DFT results

- cyclo[CH(SiH)CHCHCHCH] adsorbed on Si-terminated IrSi(011) (axes b < a < c): RPBE//rev-vdW-DF2 (remark: the same calculation in rev-vdW-DF2 missed its lab check) reaction energy to form it from the gases SiH4, CH4 and H2 5.64 eV
- peroxide O-O bond arising from self-trapping of holes (net charge +2) in amorphous In-Ga-Zn-O with [In]:[Ga]:[Zn] = 1:3:6, on atoms within a few Å of an O site at the VBM, initial O–Zn bond lengths 1.83, 1.84 and 1.89 Å, EF at the CBM, relative to the pristine film: HISS (remark: a learned potential made the glass; not checked against measurements, and a related check on crystals missed; one site in one model) energy of formation for charge state +2 5.53 eV